Computed values

RhIrZnSi in F-43m, No. 216 / r2SCAN / density of states at the Fermi level: 0.40 per eV per atom
MgTiIr4Zn2 in P4/mmm, No. 123 / r2SCAN / density of states at the Fermi level: 0.34 per eV per atom
SrIrAl4 in Pmma, No. 51 / r2SCAN / density of states at the Fermi level: 0.28 per eV per atom
YbV4O8 in P21/c / r2SCAN+U / density of states at the Fermi level: 0.34 per eV per atom
hexagonal cobaltous sulfide / r2SCAN / density of states at the Fermi level: 0.52 per eV per atom
Mg3Ni2In in Fd-3m / r2SCAN / density of states at the Fermi level: 0.47 per eV per atom
Nb6RhSb in Pm-3, No. 200 / r2SCAN / density of states at the Fermi level: 1.30 per eV per atom
Ti5RhIr6 in Immm, No. 71 / r2SCAN / density of states at the Fermi level: 0.46 per eV per atom
LiAu6In in P-6m2, No. 187 / r2SCAN / density of states at the Fermi level: 0.26 per eV per atom
Co5Si in C2/m, No. 12 / r2SCAN / density of states at the Fermi level: 0.65 per eV per atom
Ba2Ag3Zn4In in P-4m2, No. 115 / r2SCAN / density of states at the Fermi level: 0.56 per eV per atom
PuZrN2Te in P21/m / r2SCAN / density of states at the Fermi level: 0.098 per eV per atom
V4WFe in P4/mmm, No. 123 / r2SCAN / density of states at the Fermi level: 0.69 per eV per atom
NaAg2ZnF6 in P21/c / r2SCAN / density of states at the Fermi level: 0.17 per eV per atom
Ca3InGa in Cmcm, No. 63 / r2SCAN / density of states at the Fermi level: 0.41 per eV per atom
Mg6GaAl in Amm2, No. 38 / r2SCAN / density of states at the Fermi level: 0.41 per eV per atom
Ti4Ni15Al in P4/mmm / r2SCAN / density of states at the Fermi level: 0.26 per eV per atom
SmCu2Si2 in I4/mmm, No. 139 / r2SCAN / density of states at the Fermi level: 0.24 per eV per atom
Sr2MgGa3Sn4 in P-4m2, No. 115 / r2SCAN / density of states at the Fermi level: 0.29 per eV per atom
Ti4Ni15Zn in P4/mmm / r2SCAN / density of states at the Fermi level: 0.25 per eV per atom
CaSi2 (calcium disilicide) in P4332, No. 212 / r2SCAN / density of states at the Fermi level: 0.26 per eV per atom
Ba4Pt in Pm-3m, No. 221 / r2SCAN / density of states at the Fermi level: 0.85 per eV per atom
RbK6NaO in P1 / r2SCAN / density of states at the Fermi level: 0.54 per eV per atom
MgGa6Sn in P4/mmm / r2SCAN / density of states at the Fermi level: 0.37 per eV per atom